Relaxed structures from a DFT study of Ga on Si's site near the interface of Si3N4 on the polar faces of GaN

They can include metastable forms and reference structures, such as a clean host or a free molecule. Learned potentials proposed many of the starting structures, and made any amorphous part.

A periodic cell (Ga76H21N146Si49, charge +1), relaxed in r2SCAN:
292
Lattice="11.4786 0 0 -0.4415 11.4701 0 -0.2932 -0.2245 23.9293" pbc="T T T"
H 7.28 10.276 0.042
N 10.145 1.205 0.452
N 0 6.578 0.555
N 9.149 4.381 0.706
N 6.081 4.951 0.741
N 6.987 1.945 0.781
N 3.839 2.663 0.797
N 0.737 3.531 0.848
N 10.526 9.608 0.785
N 1.676 0.404 0.857
N 3.035 5.748 0.857
N 8.276 7.332 0.931
N 5.242 8.068 0.91
N 2.15 8.829 0.866
N 4.294 11.113 0.851
N 7.405 10.388 1.034
Ga 8.724 2.479 1.27
Ga 10.109 7.812 1.349
Ga 9.226 10.947 1.331
Ga 0.384 1.649 1.373
Ga 5.68 3.141 1.405
Ga 2.572 4.047 1.441
Ga 10.925 4.844 1.435
Ga 4.726 6.25 1.414
Ga 1.758 7.004 1.364
Ga 0.827 10.15 1.404
Ga 6.528 0.266 1.476
Ga 3.348 0.892 1.503
Ga 7.805 5.542 1.454
Ga 3.895 9.325 1.521
Ga 6.979 8.596 1.573
N 0.345 1.724 3.342
N 8.785 2.49 3.275
N 10.954 4.815 3.347
N 1.681 7.072 3.348
N 10.094 7.832 3.308
N 9.214 10.926 3.303
N 6.53 0.191 3.417
N 3.459 0.942 3.43
N 5.643 3.245 3.36
N 2.564 3.984 3.386
N 7.855 5.535 3.372
N 4.8 6.305 3.378
N 3.901 9.357 3.432
N 0.804 10.112 3.372
N 6.991 8.603 3.472
Ga 1.666 0.437 4.006
Ga 10.081 1.225 4
Ga 7.004 1.99 3.974
Ga 3.893 2.73 4.036
Ga 0.796 3.495 3.994
Ga 9.195 4.257 3.983
Ga 6.088 5.018 4.017
Ga 3.011 5.79 3.978
Ga -0.064 6.588 4.015
Ga 8.34 7.321 4.013
Ga 2.111 8.847 4.024
Ga 10.52 9.632 3.98
Ga 7.451 10.417 4.015
Ga 5.22 8.071 4.062
Ga 4.339 11.15 4.067
N 7.004 1.989 5.937
N 0.807 3.507 5.947
N 9.209 4.272 5.931
N 3.017 5.799 5.939
N 10.523 9.644 5.935
N 1.683 0.455 5.968
N 10.089 1.223 5.959
N 3.9 2.744 5.979
N 6.111 5.029 5.955
N -0.072 6.579 5.958
N 8.34 7.339 5.951
N 5.224 8.092 5.992
N 2.125 8.872 5.968
N 7.454 10.414 5.961
N 4.342 11.162 6.004
Ga 6.561 0.209 6.6
Ga 3.443 0.966 6.621
Ga 0.376 1.732 6.624
Ga 8.762 2.494 6.59
Ga 5.671 3.245 6.596
Ga 2.571 4.021 6.597
Ga 10.975 4.785 6.583
Ga 7.88 5.552 6.561
Ga 4.781 6.296 6.59
Ga 1.707 7.082 6.584
Ga 10.097 7.875 6.596
Ga 7.006 8.623 6.569
Ga 3.891 9.371 6.605
Ga 0.803 10.148 6.617
Ga 9.215 10.91 6.612
N 8.765 2.507 8.541
N 5.671 3.246 8.546
N 10.993 4.794 8.535
N 7.884 5.574 8.497
N 4.794 6.294 8.533
N 1.716 7.095 8.525
N 10.108 7.912 8.543
N 7.01 8.637 8.509
N 3.898 9.369 8.541
N 6.558 0.205 8.559
N 3.45 0.978 8.573
N 0.394 1.737 8.594
N 2.577 4.024 8.553
N 0.818 10.158 8.583
N 9.222 10.918 8.57
Ga 9.207 4.312 9.128
Ga 6.136 5.029 9.15
Ga -0.059 6.607 9.12
Ga 8.338 7.362 9.12
Ga 5.247 8.093 9.109
Ga 10.095 1.236 9.191
Ga 7.001 1.99 9.185
Ga 3.901 2.76 9.21
Ga 0.833 3.523 9.235
Ga 3.018 5.808 9.172
Ga 2.137 8.87 9.199
Ga 7.452 10.405 9.18
Ga 4.327 11.156 9.162
Ga 1.712 0.452 9.273
Ga 10.553 9.684 9.276
N -0.069 6.648 11.037
N 8.354 7.39 11.038
N 5.274 8.07 11.036
N 10.083 1.259 11.133
N 9.204 4.361 11.055
N 6.154 5.009 11.104
N 3.018 5.819 11.115
N 4.299 11.124 11.097
N 7.009 1.984 11.158
N 3.906 2.778 11.169
N 0.833 3.545 11.239
N 2.156 8.854 11.152
N 7.448 10.412 11.151
N 1.733 0.447 11.252
N 10.571 9.752 11.311
Ga 6.497 0.175 11.7
Ga 8.795 2.582 11.69
Ga 10.966 4.886 11.651
Ga 7.881 5.643 11.728
Ga 4.809 6.292 11.66
Ga 1.674 7.064 11.744
Ga 10.095 7.914 11.734
Ga 7.014 8.606 11.698
Ga 3.955 9.307 11.687
Ga 0.369 1.724 11.848
Ga 5.68 3.244 11.752
Ga 9.152 11.01 11.846
Ga 3.503 0.98 11.855
Ga 2.61 4.076 11.891
Ga 0.944 10.128 11.995
H 3.77 1.135 13.43
H 0.257 1.514 13.392
N 6.166 0.048 13.547
N 9.021 2.963 13.541
N 10.809 5.23 13.593
N 5.019 6.179 13.555
N 9.996 7.845 13.639
N 7.007 8.328 13.599
N 4.099 8.752 13.631
N 8.092 5.79 13.66
N 1.393 7.151 13.655
N 2.951 4.346 13.777
N 9.093 0 13.927
N 5.605 3.196 13.872
N 1.601 9.83 13.937
H 0.006 4.562 13.995
H 4.264 9.688 14.031
H 6.574 3.481 14.065
Si 9.179 4.587 14.088
Si 8.403 7.449 14.18
Si 5.497 7.685 14.183
Si 4.557 4.743 14.308
Si -0.212 6.871 14.261
Si 2.426 8.344 14.342
H 0.498 2.65 14.435
H 9.378 10.943 14.455
Si 5.697 1.397 14.555
Si 7.026 11.2 14.608
Si 8.927 1.72 14.69
N 0.591 3.396 15.132
N 7.341 1.415 15.269
Si 2.189 3.951 15.251
Si 1.027 10.529 15.333
N 1.589 0.764 15.531
N 10.787 10.553 15.737
N 3.391 2.789 15.814
N 9.243 4.298 15.753
N 4.748 0.581 15.903
N 10.173 1.798 15.916
N 5.648 7.732 15.893
N 2.804 7.913 15.937
N 8.459 7.899 15.897
N 4.671 4.96 16.025
N -0.369 6.838 16.02
N 6.69 10.268 15.975
Si 3.091 1.21 16.233
Si 10.671 3.443 16.166
Si -0.051 0.727 16.284
H 9.095 5.086 16.372
N 1.948 5.265 16.419
Si 7.002 8.627 16.468
H 6.65 2.341 16.793
Si 4.608 3.466 16.847
Si 4.239 8.003 16.84
Si 9.827 7.641 16.917
Si 5.335 10.953 16.882
N 1.468 9.964 16.985
Si 3.444 5.452 17.199
Si 0.499 5.803 17.174
N 4.362 9.623 17.379
Si -0.207 10.138 17.367
N 5.964 2.694 17.479
N -0.377 4.225 17.602
H 6.848 6.07 17.77
N 2.656 1.271 17.905
N -0.025 0.3 18.038
N 10.351 8.932 18.019
H 1.772 0.794 18.107
N 9.437 6.461 18.086
N 4.013 6.759 18.109
N 3.598 3.996 18.167
N 6.996 8.84 18.184
N 6.671 0.235 18.3
H 8.954 2.123 18.302
Ga 2.815 9.885 18.4
N 0.617 6.753 18.637
Si 7.945 6.05 18.752
Si 6.056 1.746 18.909
Si 2.849 2.661 18.882
N 9.672 2.213 19.02
Si 10.07 3.904 19.026
Si 7.295 10.433 18.964
N 8.404 4.508 19.348
Si 10.381 0.705 19.396
Si 10.579 6.497 19.409
N 8.954 10.735 19.464
Si 10.058 9.314 19.718
N 4.258 1.995 19.781
Si 4.236 6.223 19.818
Si 6.435 8.176 19.76
N 2.001 8.837 19.774
N 4.016 10.629 19.922
N 1.599 2.978 20.036
N 10.998 4.915 20.068
Si 1.559 7.235 20.052
N 5.413 4.861 20.153
N 7.442 6.864 20.214
N 6.582 2.571 20.313
N 2.556 5.82 20.31
N 9.854 7.75 20.344
N 4.839 7.809 20.385
N 6.687 9.745 20.365
Si 7.15 4.197 20.45
N 2.124 0.25 20.582
Si 1.207 4.608 20.633
Si 3.825 0.521 20.667
Si 5.001 3.271 20.722
N -0.207 9.895 20.873
Si 1.547 10.002 20.959
N 10.963 1.008 21.098
Si 1.151 1.558 21.077
Si 4.353 9.363 21.076
H -0.575 10.762 21.274
Si 8.64 7.335 21.487
N 0.628 7.275 21.622
H 0.082 8.137 21.597
Si 7.149 10.026 21.961
N 2.884 9.677 22.147
N 8.303 0.222 22.21
N 7.315 4.356 22.196
N 4.127 0.855 22.347
N 4.486 3.519 22.328
N 0.765 4.756 22.331
N 9.513 5.972 22.359
N 8.096 8.663 22.375
N 5.381 9.988 22.43
Si 9.747 1.235 22.517
N 10.066 3.005 22.544
H 5.318 6.058 22.54
H 7.54 0.764 22.642
N 1.651 2.223 22.58
Si -0.204 6.155 22.676
Si 8.927 4.37 22.87
Si 5.711 4.692 22.927
Si 3.416 2.294 23.013
Si 0.351 3.294 23.061
Si 3.975 10.775 23.06
H 10.185 9.379 23.692
H 4.989 7.921 23.821
H 1.959 8.649 23.775
H 7.92 7.294 23.852

A periodic cell (Ga76H21N146Si49, charge -1), relaxed in r2SCAN:
292
Lattice="11.4786 0 0 -0.4415 11.4701 0 -0.2932 -0.2245 23.9293" pbc="T T T"
H 7.199 10.346 0.034
N 10.16 1.242 0.465
N 0.002 6.62 0.555
N 9.151 4.41 0.682
N 6.986 1.982 0.814
N 6.12 5.01 0.752
N 2.162 8.864 0.831
N 10.535 9.642 0.778
N 4.316 11.118 0.839
N 1.686 0.441 0.857
N 3.821 2.73 0.866
N 0.738 3.571 0.857
N 3.04 5.783 0.866
N 8.292 7.37 0.927
N 5.253 8.096 0.883
N 7.41 10.423 1.02
Ga 8.734 2.508 1.248
Ga 1.763 7.036 1.347
Ga 10.121 7.848 1.341
Ga 9.227 10.981 1.306
Ga 0.396 1.681 1.369
Ga 5.683 3.195 1.395
Ga 10.919 4.879 1.418
Ga 4.738 6.279 1.397
Ga 0.836 10.188 1.379
Ga 6.532 0.295 1.473
Ga 3.37 0.915 1.47
Ga 2.561 4.096 1.468
Ga 7.83 5.577 1.451
Ga 6.988 8.631 1.544
Ga 3.91 9.352 1.493
N 0.355 1.745 3.346
N 8.796 2.511 3.273
N 10.958 4.837 3.341
N 1.686 7.096 3.342
N 10.103 7.854 3.306
N 9.221 10.942 3.293
N 6.537 0.208 3.421
N 3.472 0.957 3.419
N 5.652 3.272 3.364
N 2.563 4.011 3.411
N 7.871 5.558 3.375
N 4.81 6.326 3.374
N 3.908 9.37 3.414
N 0.814 10.128 3.357
N 6.999 8.621 3.454
Ga 1.68 0.454 3.985
Ga 10.089 1.24 3.988
Ga 7.012 2.01 3.956
Ga 3.9 2.745 4.022
Ga 0.797 3.515 3.993
Ga 9.204 4.274 3.977
Ga 6.098 5.04 4.009
Ga 3.02 5.816 3.969
Ga -0.056 6.607 4.005
Ga 8.348 7.343 4.004
Ga 5.229 8.09 4.048
Ga 2.12 8.865 4.011
Ga 10.53 9.652 3.966
Ga 7.46 10.433 4.001
Ga 4.345 11.164 4.053
N 7.014 1.993 5.929
N 0.813 3.511 5.948
N 9.218 4.277 5.928
N 3.027 5.807 5.936
N 8.35 7.346 5.946
N 10.534 9.649 5.927
N 1.693 0.457 5.957
N 10.098 1.224 5.953
N 3.909 2.747 5.973
N 6.121 5.036 5.951
N -0.062 6.583 5.954
N 5.235 8.097 5.982
N 2.136 8.876 5.96
N 7.464 10.416 5.953
N 4.351 11.162 5.996
Ga 6.57 0.212 6.589
Ga 3.453 0.967 6.611
Ga 0.386 1.731 6.615
Ga 8.77 2.495 6.58
Ga 5.68 3.248 6.585
Ga 2.581 4.025 6.588
Ga 10.984 4.788 6.58
Ga 7.89 5.556 6.554
Ga 4.79 6.3 6.584
Ga 1.718 7.086 6.58
Ga 10.109 7.88 6.589
Ga 7.014 8.627 6.564
Ga 3.902 9.373 6.599
Ga 0.815 10.15 6.609
Ga 9.225 10.911 6.604
N 6.567 0.195 8.55
N 8.776 2.496 8.532
N 5.682 3.237 8.535
N 2.588 4.013 8.546
N 11.003 4.783 8.528
N 7.894 5.564 8.49
N 4.804 6.283 8.528
N 1.73 7.082 8.52
N 10.123 7.903 8.537
N 7.019 8.627 8.504
N 3.909 9.356 8.535
N 3.46 0.964 8.563
N 0.404 1.722 8.585
N 0.831 10.142 8.575
N 9.232 10.903 8.563
Ga 9.218 4.3 9.124
Ga 6.145 5.017 9.149
Ga -0.045 6.593 9.117
Ga 8.351 7.351 9.113
Ga 5.256 8.079 9.112
Ga 10.104 1.222 9.185
Ga 7.011 1.979 9.178
Ga 3.912 2.746 9.204
Ga 0.843 3.507 9.23
Ga 3.03 5.794 9.178
Ga 2.15 8.855 9.202
Ga 7.461 10.395 9.182
Ga 4.337 11.143 9.16
Ga 1.723 0.433 9.269
Ga 10.565 9.674 9.28
N 9.216 4.337 11.046
N -0.052 6.617 11.029
N 8.37 7.367 11.025
N 5.284 8.04 11.035
N 10.089 1.231 11.12
N 7.021 1.964 11.144
N 6.166 4.983 11.099
N 3.03 5.788 11.118
N 7.455 10.391 11.149
N 4.307 11.098 11.091
N 1.74 0.407 11.238
N 3.918 2.748 11.155
N 0.839 3.511 11.226
N 2.177 8.819 11.152
N 10.586 9.73 11.311
Ga 6.501 0.16 11.703
Ga 8.806 2.557 11.687
Ga 10.979 4.857 11.655
Ga 7.894 5.62 11.725
Ga 4.821 6.261 11.682
Ga 10.116 7.885 11.727
Ga 7.027 8.578 11.694
Ga 3.975 9.281 11.702
Ga 0.378 1.686 11.838
Ga 5.688 3.215 11.753
Ga 1.684 7.031 11.76
Ga 3.503 0.952 11.86
Ga 2.616 4.038 11.898
Ga 9.16 10.989 11.862
Ga 0.973 10.085 12.016
H 3.678 1.091 13.423
H 0.261 1.442 13.372
N 6.154 0.05 13.539
N 9.034 2.931 13.531
N 10.826 5.187 13.59
N 8.116 5.76 13.645
N 5.029 6.114 13.572
N 10.029 7.803 13.617
N 7.03 8.269 13.575
N 4.144 8.706 13.644
N 1.411 7.086 13.667
N 2.948 4.232 13.771
N 9.098 -0.022 13.905
N 5.606 3.148 13.866
H 0.011 4.508 14.002
H 4.296 9.644 14.045
N 1.664 9.756 13.952
H 6.569 3.441 14.077
Si 9.192 4.553 14.081
Si 8.439 7.418 14.162
Si 5.541 7.618 14.204
Si 4.549 4.646 14.296
Si -0.191 6.825 14.27
Si 2.49 8.237 14.347
H 0.439 2.56 14.431
H 9.383 10.935 14.459
Si 5.712 1.381 14.6
Si 7.028 11.193 14.583
Si 8.929 1.698 14.699
N 0.548 3.317 15.109
Si 2.149 3.858 15.245
N 7.35 1.396 15.262
Si 1.023 10.491 15.302
N 1.639 0.717 15.556
N 9.227 4.261 15.74
N 10.768 10.577 15.674
N 3.112 7.596 15.834
N 4.751 0.556 15.897
N 10.166 1.756 15.918
N 3.336 2.806 15.938
N 5.78 7.705 15.914
N 8.52 7.896 15.854
N 6.689 10.226 15.908
N 4.599 4.952 15.999
N -0.389 6.786 16.023
Si 10.644 3.395 16.172
Si -0.015 0.723 16.282
Si 3.105 1.208 16.318
N 1.838 5.192 16.328
H 9.055 5.034 16.372
Si 3.286 6.015 16.526
Si 7.107 8.64 16.461
Si 9.82 7.591 16.927
Si 4.437 8.024 16.904
N 1.353 9.771 16.864
Si 5.377 10.937 16.873
H 6.319 2.228 17.101
Si 4.413 3.559 17.053
Si 0.456 5.725 17.18
Si -0.267 10.1 17.301
N 4.357 9.64 17.392
N 11.058 4.18 17.607
N 5.586 2.494 17.76
H 6.774 6.08 17.826
N -0.03 0.259 18.014
N 2.648 1.319 17.975
N 3.945 6.688 17.996
N 10.316 8.905 17.996
N 9.368 6.422 18.09
Ga 2.643 9.504 18.12
N 6.862 0.189 18.17
N 7.127 8.834 18.162
H 1.898 0.689 18.252
N 3.41 4.08 18.343
H 8.74 2.052 18.62
N 0.589 6.729 18.614
Si 7.871 6.028 18.805
Si 7.41 10.413 18.894
Si 2.657 2.698 19.003
Si 9.992 3.874 19.017
Si 5.869 1.284 19.146
N 9.647 2.178 19.064
N 8.283 4.417 19.289
Si 3.925 5.472 19.299
Si 10.415 0.683 19.404
Si 10.54 6.501 19.378
N 9.03 10.704 19.488
Si 6.4 8.218 19.739
N 1.983 8.832 19.705
Si 10.116 9.302 19.714
N 4.92 -0.069 19.944
N 1.232 2.952 19.97
Si 1.6 7.198 20.039
N 5.37 4.736 20.092
N 10.842 4.939 20.067
N 3.753 2.262 20.217
N 2.429 5.679 20.246
N 7.415 6.905 20.242
N 4.801 8.211 20.191
N 9.868 7.751 20.331
N 6.724 9.861 20.338
N 6.413 2.38 20.416
Si 7.055 3.995 20.384
N 2.091 0.27 20.593
Si 1.017 4.58 20.598
Si 4.91 3.243 20.842
Si 4.802 9.792 20.83
Si 3.729 0.681 20.86
N -0.139 9.867 20.864
Si 1.625 10.033 20.884
Si 1.107 1.574 21.096
N 10.963 0.96 21.153
H -0.525 10.71 21.297
Si 8.633 7.381 21.464
N 0.666 7.296 21.618
H 0.149 8.178 21.566
N 3.114 9.946 21.862
Si 7.277 10.123 21.934
N 7.319 4.294 22.137
N 8.373 0.304 22.183
N 0.698 4.793 22.319
N 9.487 6.018 22.373
N 8.19 8.748 22.356
N 5.559 10.225 22.44
H 7.558 0.843 22.494
N 4.092 0.969 22.519
Si 9.788 1.27 22.503
N 10.078 3.029 22.544
N 4.516 3.63 22.461
H 5.458 6.133 22.509
N 1.652 2.298 22.573
Si -0.225 6.203 22.661
Si 8.92 4.391 22.821
Si 5.766 4.752 22.924
Si 4.078 10.864 23.022
Si 3.405 2.415 23.072
Si 0.342 3.337 23.064
H 1.947 8.65 23.74
H 10.17 9.397 23.685
H 7.954 7.312 23.845
H 4.991 7.931 23.791

A periodic cell (Ga76H21N146Si49, charge +2, net moment 1 μB), relaxed in r2SCAN:
292
Lattice="11.4786 0 0 -0.4415 11.4701 0 -0.2932 -0.2245 23.9293" pbc="T T T"
H 7.244 10.398 0.077
N 10.232 1.258 0.437
N 9.222 4.425 0.715
N 6.135 5.002 0.73
N 0.042 6.582 0.708
N 7.046 1.985 0.783
N 3.886 2.697 0.85
N 3.081 5.802 0.84
N 10.599 9.637 0.818
N 1.757 0.438 0.875
N 0.808 3.579 0.863
N 8.336 7.375 0.917
N 5.305 8.1 0.934
N 2.222 8.881 0.948
N 4.437 11.155 0.954
N 7.504 10.436 1.056
Ga 8.793 2.505 1.268
Ga 9.312 10.991 1.338
Ga 0.464 1.683 1.379
Ga 5.729 3.154 1.443
Ga 4.76 6.295 1.443
Ga 1.827 7.052 1.45
Ga 10.158 7.864 1.415
Ga 0.885 10.197 1.438
Ga 3.421 0.901 1.545
Ga 2.628 4.103 1.473
Ga 10.984 4.848 1.506
Ga 7.871 5.584 1.465
Ga 6.646 0.316 1.564
Ga 7.046 8.65 1.574
Ga 3.969 9.368 1.577
N 0.379 1.755 3.345
N 8.817 2.52 3.273
N 10.114 7.86 3.348
N 9.254 10.957 3.313
N 5.678 3.274 3.374
N 2.594 4.019 3.405
N 10.98 4.831 3.395
N 7.883 5.563 3.372
N 4.828 6.33 3.391
N 1.713 7.098 3.398
N 0.833 10.139 3.4
N 6.581 0.228 3.475
N 3.497 0.966 3.462
N 7.025 8.63 3.471
N 3.94 9.384 3.477
Ga 1.694 0.465 4.017
Ga 10.113 1.254 4.004
Ga 7.043 2.026 4.009
Ga 3.919 2.757 4.05
Ga 0.827 3.515 4.017
Ga 9.215 4.278 4.004
Ga 6.115 5.046 4.031
Ga 3.042 5.814 4.014
Ga -0.043 6.612 4.042
Ga 8.357 7.346 4.035
Ga 10.547 9.665 4.002
Ga 7.495 10.438 4.035
Ga 5.257 8.096 4.081
Ga 2.141 8.881 4.051
Ga 4.379 11.179 4.095
N 9.198 4.287 5.943
N 10.513 9.66 5.946
N 1.679 0.477 5.97
N 10.082 1.241 5.957
N 7.003 2.009 5.956
N 3.901 2.765 5.983
N 0.805 3.526 5.957
N 6.108 5.044 5.961
N 3.017 5.814 5.957
N -0.083 6.594 5.972
N 8.327 7.35 5.962
N 5.227 8.103 6.002
N 2.123 8.888 5.985
N 7.451 10.424 5.973
N 4.346 11.178 6.019
Ga 6.56 0.223 6.611
Ga 3.443 0.983 6.611
Ga 0.364 1.75 6.617
Ga 8.757 2.507 6.601
Ga 5.667 3.261 6.605
Ga 2.567 4.033 6.604
Ga 10.965 4.797 6.588
Ga 7.87 5.565 6.574
Ga 4.778 6.311 6.599
Ga 1.696 7.093 6.582
Ga 10.081 7.889 6.598
Ga 6.999 8.637 6.585
Ga 3.892 9.386 6.604
Ga 0.793 10.167 6.608
Ga 9.205 10.929 6.615
N 8.728 2.506 8.546
N 5.642 3.249 8.546
N 10.949 4.795 8.535
N 7.843 5.577 8.506
N 4.757 6.299 8.536
N 1.668 7.087 8.511
N 10.053 7.913 8.537
N 6.968 8.642 8.52
N 3.867 9.375 8.534
N 6.524 0.209 8.565
N 3.424 0.985 8.55
N 0.346 1.75 8.573
N 2.544 4.025 8.55
N 0.77 10.167 8.563
N 9.172 10.927 8.566
Ga 9.162 4.308 9.123
Ga -0.113 6.611 9.102
Ga 8.286 7.364 9.127
Ga 5.205 8.096 9.109
Ga 2.093 8.868 9.138
Ga 1.675 0.474 9.214
Ga 10.056 1.238 9.185
Ga 6.963 1.989 9.189
Ga 3.868 2.76 9.196
Ga 0.795 3.526 9.221
Ga 6.091 5.03 9.15
Ga 2.976 5.812 9.159
Ga 10.495 9.685 9.24
Ga 7.406 10.407 9.19
Ga 4.289 11.164 9.152
N 9.127 4.336 11.049
N -0.171 6.643 11.017
N 8.253 7.38 11.048
N 5.189 8.067 11.038
N 10.02 1.242 11.127
N 3.854 2.766 11.143
N 6.073 5 11.1
N 2.942 5.82 11.097
N 2.072 8.84 11.069
N 4.231 11.121 11.089
N 1.668 0.475 11.161
N 6.947 1.968 11.162
N 0.772 3.54 11.22
N 7.368 10.398 11.165
N 10.47 9.738 11.256
Ga 10.892 4.869 11.609
Ga 3.849 9.306 11.621
Ga 6.422 0.166 11.715
Ga 8.731 2.555 11.686
Ga 5.616 3.229 11.74
Ga 7.801 5.616 11.706
Ga 4.729 6.284 11.651
Ga 1.58 7.061 11.682
Ga 9.992 7.914 11.716
Ga 6.916 8.598 11.713
Ga 3.423 0.976 11.83
Ga 0.312 1.716 11.809
Ga 0.839 10.156 11.799
Ga 9.074 10.997 11.829
Ga 2.56 4.065 11.85
H 3.639 1.126 13.404
H 0.222 1.455 13.352
N 8.964 2.905 13.544
N 10.704 5.206 13.537
N 6.077 0.042 13.566
N 7.97 5.719 13.645
N 4.917 6.176 13.551
N 1.236 7.196 13.59
N 9.815 7.826 13.631
N 6.837 8.302 13.633
N 3.902 8.744 13.602
N 1.445 9.971 13.635
N 2.938 4.279 13.713
N 8.985 -0.045 13.95
N 5.571 3.185 13.87
H -0.079 4.56 13.945
H 6.544 3.465 14.049
H 4.095 9.685 13.982
Si 9.091 4.541 14.06
Si -0.356 6.851 14.165
Si 8.223 7.374 14.16
Si 5.291 7.696 14.169
Si 2.168 8.492 14.156
H 0.423 2.622 14.346
Si 4.514 4.717 14.285
H 9.288 10.903 14.461
Si 5.643 1.402 14.57
Si 6.918 11.166 14.647
Si 8.859 1.665 14.701
N 0.534 3.369 15.044
Si 0.871 10.646 15.018
Si 2.156 3.888 15.151
N 7.275 1.386 15.307
N 1.536 0.779 15.544
N 10.701 10.603 15.589
N 9.187 4.243 15.726
N 3.38 2.8 15.804
N 4.673 0.589 15.898
N 10.121 1.75 15.937
N 10.97 6.736 15.908
N 8.209 7.729 15.913
N 5.25 7.876 15.897
N 2.311 8.547 15.892
N 4.684 4.978 16.021
N 6.526 10.236 16.024
Si 10.627 3.385 16.099
Si 3.035 1.232 16.238
N 1.953 5.249 16.232
Si -0.09 0.687 16.316
H 9.027 5.012 16.359
N 1.396 9.605 16.378
Si 6.77 8.571 16.472
H 6.622 2.336 16.833
Si 9.678 7.501 16.808
Si 3.813 8.316 16.769
Si 4.587 3.479 16.853
Si 0.476 5.682 16.936
Si 5.166 10.971 16.925
Si 3.406 5.463 17.111
Si -0.19 9.927 17.082
N 5.933 2.69 17.518
N -0.364 4.164 17.521
N 4.085 9.784 17.569
N 10.248 8.835 17.787
N 2.619 1.367 17.892
N 3.502 6.986 17.899
N 0.024 0.075 17.977
H 6.896 6.003 17.974
H 9.226 2.076 18.12
N 9.504 6.391 18.101
H 1.868 0.759 18.215
N 3.598 4.058 18.164
N 6.897 8.79 18.193
N 6.531 0.184 18.337
N 0.782 6.599 18.362
Si 6.003 1.71 18.928
N 9.833 2.147 18.94
Si 2.88 2.703 18.921
Si 8.077 5.948 18.858
Si 7.16 10.404 18.939
Si 10.217 3.841 19.019
Si 2.268 7.019 19.105
Ga 2.939 9.927 19.051
Si 10.803 6.432 19.238
N 8.842 10.717 19.311
Si 10.448 0.617 19.382
N 8.525 4.407 19.434
Si 9.982 9.374 19.413
N 4.305 1.958 19.812
Si 6.587 8.083 19.767
N 1.932 8.521 19.81
N -0.341 4.939 20.023
N 1.666 3.084 20.084
N 7.771 6.946 20.246
N 5.567 4.745 20.264
N 10.357 7.765 20.291
N 4.136 10.599 20.295
H 0.429 10.768 20.334
N 2.146 0.362 20.443
N 6.666 2.437 20.352
N 2.73 5.826 20.354
N 6.675 9.675 20.434
N -0.242 9.981 20.39
Si 7.288 4.018 20.515
N 5.045 7.689 20.495
Si 4.475 6.052 20.63
Si 1.297 4.681 20.694
Si 3.747 0.475 20.817
Si 5.104 3.134 20.788
Si 0.513 8.543 20.801
Si 1.218 1.601 21.048
N 11.029 1.048 21.056
Si 4.883 9.393 21.274
Si 8.964 7.403 21.47
Si 7.487 10.118 21.936
N 8.5 0.311 22.116
N 7.409 4.342 22.233
N 0.705 7.621 22.212
N 8.53 8.816 22.237
N 4.572 3.428 22.373
N 0.849 4.887 22.381
H 5.108 5.908 22.415
N 9.656 6.034 22.387
N 4.111 0.782 22.468
H 7.698 0.798 22.532
Si 9.919 1.285 22.479
N 10.188 3.078 22.533
H 1.691 7.577 22.473
N 3.553 9.341 22.471
N 1.705 2.275 22.583
N 5.825 10.167 22.606
Si 9.046 4.408 22.9
Si -0.135 6.245 22.888
Si 5.788 4.572 22.963
Si 3.426 2.251 23.089
Si 0.446 3.377 23.079
Si 4.292 10.793 23.184
H 10.259 9.389 23.725
H 8.017 7.283 23.835
H 4.985 7.958 23.848
H 2.064 8.75 23.869
